Computed values

Calculations on a sheet of AlTaSe2Te2 (+3% uniaxial strain along a shortest lattice vector) with GGA-PBEsol yield an in-plane lateral strain of -0.976 %. Calculations on TaSi3C4 (space group P3m1, No. 156) with GGA-PBEsol yield a N(E) within ~0.2 eV of EF of 0.300 states/eV per atom.